Simulation summary

formula & space group & system & theory & remark & work function [eV] \\
\hline
TiNiSi2 & P4/nmm & (101) surface, 9.8 Å film & LDA & - & 5.02 \\
(110) AlPt$_{5}$ surface & P4/mmm & 7.9-Å-thick slab & r2SCAN & - & 5.35 \\
(100) Au$_{2}$CuSn$_{3}$ surface & C2/m & 13.0-Å-thick slab & PBEsol & - & 4.62 \\
(001) IrV$_{11}$ surface & Immm & 6.2-Å-thick slab & r²SCAN+SOC & - & 4.84 \\
CaSn$_{2}$ & - & film with its surfaces parallel to the (10$\bar{1}$0) planes, thickness ≈ 12 Å, Ge substituted for the outermost Sn & PBEsol+D3(BJ) & doubtful & 4.29 \\
(11$\bar{2}$0) Ir$_{2}$NiPd surface & R$\bar{3}$m & 6.7-Å-thick slab & SOGGA & - & 4.86 \\
(110) GeRu$_{2}$Ti surface & Fm$\bar{3}$m & 8.5-Å-thick slab & r2SCAN & - & 4.34 \\
(010) indium bismuthide surface & Pmmn & 8.5-Å-thick slab & HSE06 & doubtful & 4.46 \\
CoAu8 & I4/mmm & (100) surface, 13.0 Å film & PBEsol & not the ground state & 5.07 \\
(001) GaMgSc surface & Pnma & 8.3-Å-thick slab & LDA & - & 4.08 \\
La3Pt2NiZnSn2 & Amm2 & (110) surface, 7.8 Å film & vdW-DF2 & - & 3.23 \\
(11$\bar{2}$0) Ir$_{3}$Sn$_{2}$Ti$_{2}$ surface & R3m & 11.0-Å-thick slab & HSE06 & - & 4.33 \\
(110) Hf$_{2}$InMn surface & P4/mmm & 4.4-Å-thick slab & LDA & - & 4.02 \\
(100) Mg$_{2}$SrZn$_{2}$ surface & I4/mmm & 6.6-Å-thick slab & r2SCAN & - & 3.21 \\
HfTa2NbC4 & R3m & (11-20) surface, 4.8 Å film & r2SCAN & - & 3.88 \\
(001) FeSc$_{6}$Zn$_{5}$ surface & Immm & 20.6-Å-thick slab & r2SCAN & - & 3.82 \\
(0001) Ca$_{4}$Pt$_{3}$ surface & R$\bar{3}$m & 7.9-Å-thick slab & r2SCAN & - & 2.45 \\
(110) RhRu$_{4}$Sc$_{5}$ surface & P4/mmm & 9.0-Å-thick slab & HISS & - & 3.95 \\
(10$\bar{1}$0) PdSn surface & P6$_{3}$/mmc & 14.1-Å-thick slab & N12 & - & 3.85 \\
As$_{2}$SSc$_{3}$ & - & film with its surfaces parallel to the (10$\bar{1}$0) planes, around 10 Å thick, {211} surface in the parent cubic setting & PBEsol & - & 3.79 \\
WSe2 & - & Sc substituting for W in a sheet, 25% Sc & LDA & - & 5.52 \\
(010) IrTe$_{6}$V$_{2}$ surface & C2/m & 5.9-Å-thick slab & HSE06 & doubtful: this k-mesh is coarse for a metal & 4.99 \\
(010) NbPRu surface & Pnma & 3.7-Å-thick slab & r²SCAN+SOC & - & 4.46 \\
YRhAu2 & I-4m2 & (100) surface, 6.2 Å film & PBEsol & - & 3.91 \\
(10$\bar{1}$0) V$_{2}$W$_{7}$ surface & P$\bar{3}$m1 & 7.6-Å-thick slab & r2SCAN & - & 4.26 \\
(110) BiNiZr surface & F$\bar{4}$3m & 11.0-Å-thick slab & PBEsol & - & 4.11 \\
La$_{2}$Sc & - & film with its surfaces parallel to the (110) planes, with a thickness of about 10 Å & vdW-DF & - & 2.11 \\
(11$\bar{2}$0) C$_{4}$NbTa$_{2}$V surface & R$\bar{3}$m & 6.2-Å-thick slab & r2SCAN & - & 4.10 \\
(010) AuCa$_{2}$Pt surface & Amm2 & 3.9-Å-thick slab & HSE12s & - & 2.66 \\
Zr3Se & - & (110) film, about 8 Å thick, with Ti for the outermost Zr & HSE06 & doubtful & 3.16 \\
(110) GaRu$_{4}$Ti$_{5}$ surface & P4/mmm & 8.7-Å-thick slab & PBEsol & - & 4.63 \\
(10$\bar{1}$0) ReB2-type ruthenium diboride surface & - & 5.0-Å-thick slab & MGGAC & - & 4.90 \\